DFT results

RuHoSi (Pnma), (101)-oriented surface, outermost layer Ho, subsurface HoSi by r²SCAN => tensile surface stress averaged over directions 1.9 N/m
CoNbB₂ (Pnma), (001)-oriented surface, outermost layer B, subsurface Nb by r²SCAN => tensile surface stress averaged over directions 1.9 N/m
MnLaSiN (P4/nmm), (101)-oriented surface, outermost layer La, subsurface Mn by r²SCAN => tensile surface stress averaged over directions 0.3 N/m
Pt₆B (C2/c), (001)-oriented surface, outermost layer 3 Pt, subsurface B by r²SCAN => tensile surface stress averaged over directions 6.0 N/m
Fe5Si2B (I4/mcm), (101) surface, ending in Fe over Si by r²SCAN => tensile surface stress averaged over directions 1.4 N/m
InZrPt₂ (Fm3̄m), (100)-oriented surface, outermost layer half a layer of Pt, subsurface ZrIn by r²SCAN => tensile surface stress averaged over directions 2.1 N/m
AuCaAs (P6₃/mmc), (0001)-oriented surface, outermost layer half a layer of Ca, subsurface AuAs by r²SCAN => tensile surface stress averaged over directions -0.4 N/m
SrMgSi (Pnma), (100) surface, ending in Sr over Mg by r²SCAN => tensile surface stress averaged over directions 0.9 N/m
HfBaTe₃ (Pnma), (001)-oriented surface, outermost layer Te, subsurface Ba by r²SCAN+rVV10 => tensile surface stress averaged over directions 0.1 N/m
ordered Sc₂ZnIn₀.₅Ga₀.₅ (R3̄m), (101̄1)-oriented surface, outermost layer half a layer of In, subsurface Sc by r²SCAN => tensile surface stress averaged over directions 1.2 N/m
In₄As₃Te (I4̄2m), (001)-oriented surface, outermost layer half a layer of As, subsurface 2 In by r²SCAN+rVV10 => tensile surface stress averaged over directions 1.5 N/m
Ag₂PdS₂O₈ (P1̄), (001)-oriented surface, outermost layer O, subsurface AgO by r²SCAN => tensile surface stress averaged over directions 0.5 N/m
SnAlRu₂ (Fm3̄m), (110)-oriented surface, outermost layer SnAlRu2, subsurface SnAlRu2 by r²SCAN => tensile surface stress averaged over directions 3.4 N/m
palladium (Pd), (110)-oriented surface, outermost layer half a layer of Pd, subsurface Pd by r²SCAN => tensile surface stress averaged over directions 1.8 N/m
DyNiP (P63/mmc), (10-14) surface, ending in NiP over 2 Dy by r²SCAN => tensile surface stress averaged over directions 0.6 N/m
GaCr₃ (Pm3̄n), (111)-oriented surface, outermost layer half a layer of Ga, subsurface 3 Cr by r²SCAN => tensile surface stress averaged over directions 0.8 N/m
Au₂Tm (I4/mmm), (110)-oriented surface, outermost layer Au2Tm, subsurface Au2Tm by r²SCAN => tensile surface stress averaged over directions 1.7 N/m
ZnZr₅Sb₃ (P6₃/mcm), (0001)-oriented surface, outermost layer half a layer of Zr₂Zn, subsurface Zr₃Sb₃ by r²SCAN => tensile surface stress averaged over directions 1.8 N/m
NiZr₄N₂ (Cmcm), (100)-oriented surface, outermost layer NiZr4N2, subsurface NiZr4N2 by r²SCAN => tensile surface stress averaged over directions 2.5 N/m
BaAgInGe2 (I-4m2), (112) surface, ending in Ge over BaAgIn by r²SCAN => tensile surface stress averaged over directions 1.7 N/m
half-Heusler PtScSb, (100)-oriented surface, outermost layer half a layer of Pt, subsurface ScSb by r²SCAN => tensile surface stress averaged over directions 0.5 N/m
Li3Au (Fm-3m), (100) surface, ending in half a plane of Li over LiAu by r²SCAN => tensile surface stress averaged over directions 1.0 N/m
Al₃ZnCa₂ (Cm), (010)-oriented surface, outermost layer Al3ZnCa2, subsurface Al3ZnCa2 by r²SCAN => tensile surface stress averaged over directions 0.9 N/m
CuYSrSe₂S (Cmcm), (130)-oriented surface, outermost layer Cu, subsurface SrS by r²SCAN => tensile surface stress averaged over directions 0.8 N/m